DFT results

* Nb2ZrHf2S10 [No. 156], neutral S vacancy (VS) (site 6 of 10), 45-atom simulation cell: HISS D(E) averaged from about 0.4 eV below to about 0.4 eV above EF 0.345 states/eV per atom
* Sr2Pt3AuGe4 [P-4m2], Ag substituting for Au, 1 in 4: HISS D(E) averaged from about 0.4 eV below to about 0.4 eV above EF 0.325 states/eV per atom
* Sc3AsSe [No. 11]: AM05 D(E) averaged from about 0.4 eV below to about 0.4 eV above EF 0.771 states/eV per atom
* Co5B2Si [Fmmm], Pt substituting for Co (3-fold site), 1 in 20: HSE06 hybrid DFT (remark: doubtful: the cells may be in different spin or electronic states, so their differences needn't come from the stated change) D(E) averaged from about 0.4 eV below to about 0.4 eV above EF 0.137 states/eV per atom, spin polarisation near the Fermi level 37.24 %, total spin magnetic moment of the cell 29 μ_B, largest local spin magnetic moment μ_spin 1.870 μ_B
* MoNbSe4, neutral Se vacancy (VSe) (next to 2 Mo and 1 Nb) in a sheet, 36-atom simulation cell: DFT (PBEsol) D(E) averaged from about 0.4 eV below to about 0.4 eV above EF 0.496 states/eV per atom
* MAX-phase GaNb2C, Mg-on-Nb substitution (MgNb), substitution level 1/16: r2SCAN meta-GGA D(E) averaged from about 0.4 eV below to about 0.4 eV above EF 0.364 states/eV per atom
* Y2CS [No. 166], neutral Cu at an interstitial site (Cu_{i}), 28-atom simulation cell: DFT (PBEsol) D(E) averaged from about 0.4 eV below to about 0.4 eV above EF 0.115 states/eV per atom
* ordered Sn0.4375Si0.0625Ge0.5 [No. 8]: r2SCAN meta-GGA D(E) averaged from about 0.4 eV below to about 0.4 eV above EF 0.108 states/eV per atom
* InNi5P [No. 123], Ag-on-Ni substitution (AgNi) (12-fold site), substitution level 1/20: DFT (PBEsol) D(E) averaged from about 0.4 eV below to about 0.4 eV above EF 0.411 states/eV per atom
* Sn3CuAu [No. 2], neutral Sn vacancy (VSn) (5-fold site), 30-atom simulation cell: HSE06 hybrid DFT D(E) averaged from about 0.4 eV below to about 0.4 eV above EF 0.358 states/eV per atom
* L21 AlFe2Mn, Pt-on-Al substitution (PtAl), 12.5% Pt doping: r2SCAN meta-GGA (remark: not the ground state) D(E) averaged from about 0.4 eV below to about 0.4 eV above EF 0.799 states/eV per atom, spin polarisation near the Fermi level -42.41 %, total spin magnetic moment of the cell 61.18 μ_B, largest local spin magnetic moment μ_spin 2.779 μ_B
* Zn2PdTa [No. 123]: AM05 D(E) averaged from about 0.4 eV below to about 0.4 eV above EF 0.441 states/eV per atom
* Ta11Ru [Immm]: HISS D(E) averaged from about 0.4 eV below to about 0.4 eV above EF 0.818 states/eV per atom
* Sc2Ge2Te5 [No. 160]: r2SCAN-L D(E) averaged from about 0.4 eV below to about 0.4 eV above EF 0.204 states/eV per atom
* Bi2SnIn2 [No. 12], Cd-on-In substitution (CdIn) (2-fold site), substitution level 1/12: HSE06 hybrid DFT (remark: doubtful) D(E) averaged from about 0.4 eV below to about 0.4 eV above EF 0.399 states/eV per atom
* GaCuGe [No. 216], Cd-on-Ga substitution (CdGa), substitution level 1/8: DFT (PBEsol) D(E) averaged from about 0.4 eV below to about 0.4 eV above EF 0.346 states/eV per atom